Computed values

DFT-PBEsol run on trigonal NiRu2 in P-3m1 finished: formation energy per atom = 0.15 eV atom⁻¹
SOGGA11 run on orthorhombic Zr5Cd in Cmmm finished: formation energy per atom = -0.03 eV atom⁻¹
r2SCAN+SOC run on tetragonal LiSrAs in P4/nmm finished: formation energy per atom = -1.21 eV atom⁻¹
DFT-PBEsol run on monoclinic CdAl2GeSbAs3 in Cm finished: formation energy per atom = -0.17 eV atom⁻¹